First-principles data

Ba5W4O15 (R-3m) by r2SCAN+rVV10 -> D_calc 8.06 g cm⁻³, energy above the convex hull of competing phases 91 meV/atom, cohesive energy 6.45 eV per atom, electronic density of states at the Fermi level N(EF) 0.17 per eV per atom
tetragonal BiGaO3 (P4mm, no. 99) by r2SCAN+rVV10 -> D_calc 8.59 g cm⁻³, cohesive energy 4.56 eV per atom
La3Sb5O12 (I-43m) by r2SCAN meta-GGA -> D_calc 5.77 g cm⁻³, energy above the convex hull of competing phases -44 meV/atom, cohesive energy 5.30 eV per atom
orthorhombic Pt2RhSi (Cmcm, no. 63) by r2SCAN meta-GGA -> D_calc 14.42 g cm⁻³, cohesive energy 5.95 eV per atom, electronic density of states at the Fermi level N(EF) 0.50 per eV per atom
monoclinic RbKCuVSe4 (C2/c, no. 15) by r2SCAN+rVV10 -> D_calc 4.16 g cm⁻³, energy above the convex hull of competing phases 0 meV/atom, cohesive energy 3.76 eV per atom
tetragonal magnesium orthotitanate (Mg2TiO4) (P4122, no. 91) by r2SCAN+U -> D_calc 3.54 g cm⁻³, energy above the convex hull of competing phases 4 meV/atom [experiment: density 3.52 g/cm³ (tetragonal)]
monoclinic Bi3SbS6 (Cm, no. 8) by r2SCAN+rVV10 -> D_calc 5.89 g cm⁻³, energy above the convex hull of competing phases 52 meV/atom, cohesive energy 3.26 eV per atom
rock-salt calcium telluride (Fm-3m, no. 225) by r2SCAN+rVV10 -> D_calc 4.35 g cm⁻³, energy above the convex hull of competing phases -998 meV/atom, cohesive energy 4.29 eV per atom [experiment: density 4.33 g/cm³ (B1), cohesive energy 662 kJ/mol (heats of formation)]